Calculated properties

We ran HSE06+D3 on CSe2 (Pa-3) (at 0.5 GPa) and found that its enthalpy with the Cmce phase taken as zero is 7.190 meV/atom.